RPBE on r2SCAN geometries predicts that Os migration by the vacancy mechanism in Rh in Fm-3m (on Rh's site, paired with a vacancy of Rh) (remark: not checked against measurements) has an E_m (3D) of 2.42 eV, a highest saddle-point energy for solute jumps, relative to the most stable solute–vacancy pair of 2.42 eV and an impurity–vacancy binding energy (positive if attractive) of 0.03 eV. PBEsol on rescaled r2SCAN geometries gives a self-supporting film (orientation (0001), thickness 2.2 nm) of niobium disilicide (NbSi2) in #180 (number of atomic layers N = 10) (remark: not checked against measurements) an excess energy with respect to bulk at 0 K of 0.207 eV per atom and an excess energy per unit nominal surface area at 0 K of 2.51 J m-2. HSE06//r2SCAN+rVV10 gives the reaction HBr(g) → HBr(surface, split or whole) on HBr/SiO2(0001) (α-quartz, 3.5 molecules nm⁻² adsorbed on the clean siloxane-bridged surface) (surface area of 1.44 nm² per cell) (remark: not checked against measurements; a rebuilt layer, which a real surface needn't reach) an interval-averaged reaction energy (coverage from 2.8/nm² to the current coverage) of -0.16 eV. rev-vdW-DF2 gives the reaction N2H4* → NH2NH* + H* on Ru(10-15) precovered with 0.6 p-cymene per nm² (1.69 nm² cell, cymene: p-cymene) (remark: this method missed its lab check on clean surfaces' barriers; the search may have missed a lower arrangement of the layer; the clean surface's cell may differ in width) an E_TS(covered) − E_TS(clean), both relative to the gas phase of 0.07 eV. r2SCAN+rVV10//rev-vdW-DF2 gives Ni(C2H5)Cl/NiAl(100) (Al-terminated) (remark: the same calculation in rev-vdW-DF2 missed its lab check) an energy of formation from Ni(s), CH4(g), HCl(g) and H2(g) of -1.65 eV. hybrid DFT (HSE06) gives the point defect Ag_C in diamond (carbon) (charge +2, spin 1/2, about C3v symmetry, nucleus: C with 4 C at 1.52 to 1.54 Å, 3.64 Å from the atom with the most spin, mean of 3 alike) an isotropic ¹³C hyperfine coupling constant of 8.80 MHz, a dipolar ¹³C hyperfine coupling constant T (A∥ = a_iso + 2T) of 1.73 MHz, an atomic spin population (Voronoi partitioning) of 0.011 electrons, a l = 0 projected spin population in the atom's PAW sphere of 0.001 electrons and an integrated p spin density inside the atomic PAW sphere of 0.007 electrons. DFT-PBEsol predicts that lithium and silicon co-doped GaN, hexagonal BN-like polymorph with planarity enforced, 2.08% and 4.17% of cation sites respectively (stress-free, Ga45Si2LiN48 SQS supercell, one configuration) (remark: not checked against measurements) has an a of 3.298 Å and a unit-cell dimension along the c axis of 4.692 Å. DFT (r2SCAN) predicts that Al on Hf's site next to a vacancy of O in monoclinic HfO2 in P21/c (on the O site with 3 Hf neighbours at a mean 2.08 Å, net spin 1 μB at charge +2 and 0 μB at charge +1, in a metastable form at charge +1) (remark: one charge would lose its carrier to a band; from an extrapolated curve; such values missed their lab check) has an E_rel (q = +2, from the q = +1 geometry) of 0.83 eV and a Huang–Rhys factor in charge state +2, starting from the geometry of charge state +1 of 32. LAK on r2SCAN geometries gives a Zn atom (bonded to 4 O; 3.86 Å from the defect) at an O vacancy holding one H (charge -1; as H on metal; the missing O was bonded to 3 In and 1 Zn; nearest metals In at 1.9 Å, Zn at 2.2 Å, In at 2.3 Å, In at 2.5 Å and Ga at 3.2 Å) in amorphous In-Ga-Zn oxide (In:Ga:Zn = 4:1:1) (remark: such values missed their lab check; a learned potential made the glass; it may ionize in a larger cell; metals trap two of the electrons, and in HSE06 such forms are almost never as stable as charge +1) a ⁶⁷Zn C_Q of -27.4 MHz. DD-PBE0 on HSE06 geometries predicts that the (Ge_Al + Hf_Al) complex in sapphire (aluminium oxide) (charge +1, spin 1/2, about C3 symmetry, nucleus: Al with 6 O at 1.83 to 1.98 Å, 3.4 Å from the atom with the most spin, mean of 3 alike) (remark: this charge is never the stable one; the isotropic part lacks core polarization) has an a_iso(²⁷Al) of 4.59 MHz and a ²⁷Al anisotropic hyperfine constant b (A∥ = a + 2b) of 0.69 MHz. DD-PBE0 predicts that amorphous gallium zinc oxide (5:1 Ga:Zn) with one O replaced by Cl (O site, originally CN = 3 with r(O–Ga) = 1.79, 1.88, 1.91 Å, E_C − E_F = 0, w.r.t. ½Cl2 and ½O2) (remark: a learned potential made the glass; not checked against measurements; one site in one model) has an E^f (q = +1) of 3.98 eV. r2SCAN+rVV10 on rescaled rev-vdW-DF2 geometries predicts that Ga_Si in ScSi(010) (Sc-terminated, site depth 5.4 Å) (setting with b > a > c) (remark: the same calculation in rev-vdW-DF2 missed its lab check on pure metals) has a substitutional impurity formation energy (μ_Ga set by gaseous GaH3 minus 3/2 H2, μ_Si by bulk solid Si) of -1.23 eV. RPBE//r2SCAN+rVV10 predicts that the reaction TiCl4 → TiCl3* + Cl* (dissociative adsorption) on TiN(100) clean surface (A = 1.16 nm² per surface cell) (remark: not checked against measurements) has an adsorption energy before reaction, E(adsorbed) − E(separated) of -2.08 eV. DFT (r2SCAN) predicts that As on O's site in HfZrO4 in Cmmm (on the 4g site with 1 Hf + 2 Zr neighbours at a mean 2.10 Å) has a nearest-neighbor As-O distance (charge state +7) of 1.72 Å and an As off-site displacement, q = +7 of 1.89 Å. HSE06 on r2SCAN geometries gives an O atom (bonded to 2 In, 1 Ga and 1 Zn; 3.40 Å from the defect) at interstitial H (charge +1; as a hydroxyl; nearest metals In at 2.6 Å, In at 2.6 Å, In at 2.6 Å, Zn at 2.7 Å and Zn at 3.0 Å) in a-InGaZnO4 (cooling rate 3 K/ps) (remark: such values missed their lab check; a learned potential made the glass) a ¹⁷O QCC (C_Q) of -2.53 MHz. DFT (r2SCAN) gives Ru on the Al site at the coincidence interface between NiAl(110) and O-terminated α-quartz SiO2(0001) (substituting on the most open Al site, one solute atom per 1.74 nm², matched at 15:8 surface cells, rotated by 30°, SiO2 strained by 2.9% and 0.8%) (remark: not checked against measurements; an idealized interface, with no sites tried inside the SiO2; the partner has distorted) an energy change on moving the solute from a substitutional site in bulk NiAl to the segregation site of 0.16 eV. DFT (r2SCAN) predicts that the 14 Zn atoms in amorphous indium gallium zinc oxide with an atomic ratio of In:Ga:Zn = 3:1:1 (sample 6, generated by quenching, no defect introduced) (remark: not checked against measurements; a learned potential made the glass) has a mean Zn 1s core-level binding-energy shift in the initial-state approximation for the 11 sites bonded to 4 O, with respect to the mean of all Zn sites of -0.09 eV. r2SCAN+rVV10 gives a surface O atom (bonded to H and 2 Pt; 0.5 Å above the adsorbate-free surface's top heavy atom) beside the adsorbed product of the step RuCp2 → C10H9Ru* + H* (RuCp2 dissociates at a C-H bond of a ring) on 0.25 ML O(fcc)/Pt(111)-(2×2) (surface coverage 0.94 nm⁻²) (remark: the program warned about the relaxation's electronic state; the product may have lower forms) an O–H bond length of 0.97 Å, a length of the shortest oxygen–platinum bond of 2.14 Å and a distance from O to its farthest bonded Pt neighbor of 2.23 Å. DFT (r2SCAN) gives an H atom (neighbours Ga at 1.63 Å (which has 3 O), Zn at 1.84 Å (3 O); nearest O at 2.80 and 2.82 Å) at an O vacancy holding two H (charge 0; as two H on metals; the missing O was bonded to 1 In, 1 Ga and 2 Zn; nearest metals Ga at 1.8 Å, Zn at 2.1 Å, In at 2.4 Å, Zn at 2.6 Å and Ga at 3.3 Å) in amorphous indium gallium zinc oxide with an atomic ratio of In:Ga:Zn = 1:1:4 (remark: such values missed their lab check, which had only other elements; a learned potential made the glass) a nuclear quadrupole coupling constant C_Q of ²H of 0.063 MHz and an electric field gradient asymmetry parameter of 0.38. ωB97X-D3(BJ) predicts that the reaction of TaI5 with Si2Cl6 to form Ta(SiCl3)I4 and SiCl3I in the gas phase (remark: an atom bridges the metal and another atom in the product) has an entropy of reaction at 298 K and 1 bar of 5.0 J/(mol K) and a reaction zero-point energy change ΔE_ZPE of 0.2 kJ/mol. r2SCAN ΔSCF on HSE06 geometries gives a Si atom (bonded to 1 B at 2.05 Å and 3 Si at 2.38 to 2.39 Å; bonded to the added B; 1.7 Å into the Si from the Si/SiO2 interface at the channel's upper face) at a Si dangling bond (backed by two Si and one O) with B in place of the Si (charge 0; 1.0 Å into the Si from the Si/SiO2 interface at the channel's upper face) in a stack of Si(001)/SiO2/HfO2 stack (remark: atoms' shifts narrowly missed their lab check; one small model of the interface; the frozen core made Si's shifts 12% too large in test molecules) a Si 2p BE shift vs. the same atom without the defect of -0.01 eV. HSE06 on r2SCAN geometries gives an interstitial Ca atom in Si-rich hydrogenated amorphous silicon nitride (a-SiN:H) containing 13 at.% H (charge state q = 0, arithmetic mean over cells) (remark: not checked against measurements; the glass is a bond-switching model; charge or spin leaves the guest in some cells; a lower path may be missing) an E_m (10 Å, from lowest-energy site) of 2.50 eV. ωB97M-V/SMD//B3LYP-D4 gives cleavage of the Si-C bond in SiF3-CH2Cl by aqueous HF, a cluster model for as-deposited and plasma-treated low-k dielectrics (plus 3 explicit H2O, etchant conc. 1 M, proceeding associatively) (remark: this method missed its lab check) a gas-phase ΔE_el part of the activation Gibbs energy at 25 °C of 177.9 kJ/mol, a continuum solvation term of the activation Gibbs energy ΔG‡ at 25 °C of -115.3 kJ/mol, a ZPE contribution to ΔG‡ at 25 °C of 5.5 kJ/mol, a thermal enthalpy term in the activation free energy at 25 °C of -3.1 kJ/mol and a -TΔS term in the Gibbs free energy barrier at 25 °C of 59.5 kJ/mol. RPBE on r2SCAN geometries predicts that Ga in solid solution in niobium nitride Nb4N3 in #139 (element-rich limits at μ_i = μ_i(pure element) or where a vacancy formation energy reaches zero, other compounds neglected) (remark: the same calculation in r2SCAN missed its lab check) has a Q (V_Nb mechanism, equilibrium, Nb-rich, from the most stable site) of 4.38 eV and an equilibrium activation energy Q for diffusion via Nb vacancies in the N-rich limit, measured from its lowest-energy site of 3.01 eV.